Task: estimate the PBEsol result for the (010) surface of VRuO3 in P-1 (4.2 Å film).
Answer: EA 5.13 eV

Q: What does MVS give for InScSe2(11-20) surface in R3m (7.6 Å slab)?
A: The EA is 3.95 eV.

Task: estimate the LDA result for ClLaSe(100) surface in Pnma (7.5 Å slab).
Answer: EA 4.20 eV

Q: What does r2SCAN give for chalcopyrite BCuSe2(110) surface (9.3 Å slab)?
A: The EA is 3.92 eV.

Q: What does PBEsol give for CsNbTe4Tl2(100) surface in I-42m (12.3 Å slab)?
A: The EA is 4.03 eV.

Task: estimate the LDA result for alpha-gallium oxide(11-20) surface (10.0 Å slab).
Answer: EA 5.85 eV
Experiment gives Ga2O3 (C2/m) an electron affinity of 4 eV (approximate).

Task: estimate the HSE06 result for the (100) surface of K2HgGeSe4 in I-42m (15.9 Å film).
Answer: EA 3.50 eV

Task: estimate the optPBE-vdW result for CuF4Pb(100) surface in C2/m (11.7 Å slab).
Answer: EA 6.25 eV